Computed values

At the r²SCAN+rVV10 level, Hf5 O12 Rb2 Tl2 (space group P-3) shows a net spin moment of 0.00 μB per atom. According to HSE06, aluminium phosphide (AlP) (space group Pm-3n) has a net spin moment of 0.00 μB per atom.